DFT results

MoNaO₆Si₂ (C2/c) was studied in r2SCAN+U shifted to the HSE06 gap, where its refractive index at long wavelengths equals 1.81, its electronic permittivity equals 3.26, its refractive index at 589 nm equals 1.83, its birefringence at long wavelengths equals 0.049, its birefringence at 589 nm equals 0.053 and its Abbe number equals 41.
Within r2SCAN meta-GGA, TbCd3 (P63/mmc) is found to have a permittivity at 633 nm (ε1) of -9.0 and a permittivity at 633 nm (ε2) of 14.
Ag₂Cl₃Cs (Immm) was studied in r2SCAN+rVV10 shifted to the HSE06 gap, where its refractive index at long wavelengths equals 1.84, its electronic permittivity equals 3.37, its refractive index at 589 nm equals 1.88, its birefringence at long wavelengths equals 0.037, its birefringence at 589 nm equals 0.043 and its Abbe number equals 30.
BiPt₂Te₃ (P-3m1) was studied in r2SCAN+rVV10, where its elastic constant (C11) equals 132 GPa, its elastic constant (C12) equals 54.3 GPa, its elastic constant (C13) equals 39.6 GPa, its elastic constant (C33) equals 67.3 GPa, its elastic constant (C44) equals 32.1 GPa and its elastic constant (C14) equals 12.4 GPa.
Within r2SCAN meta-GGA, Co₂La₃Si₄ (C2/m) is found to have an elastic constant (C11) of 147 GPa, an elastic constant (C12) of 63.8 GPa, an elastic constant (C13) of 45.1 GPa, an elastic constant (C22) of 171 GPa, an elastic constant (C23) of 20.0 GPa and an elastic constant (C33) of 178 GPa.
Pt₂Y₄Zn (R-3m) was studied in r2SCAN meta-GGA, where its bulk modulus equals 84 GPa.
Co₆Dy₃Sn₅ (Immm) was studied in r2SCAN meta-GGA, where its volume equals 18 Å³/atom.
Within r2SCAN meta-GGA, Be₂H₈LaLi (P-3) is found to have a distance to the next valence band of 0.00 eV.